Calculated properties

Within r²SCAN+rVV10, GaIn₃Li₂As₂Te₂Se₂ (P4̄m2, No. 115) is found to have a bulk modulus K of 41 GPa.
Within DFT-PBEsol, In₂Sc₇N₇ (I4/mmm, No. 139) is found to have a formation energy per atom of -1.74 eV per atom.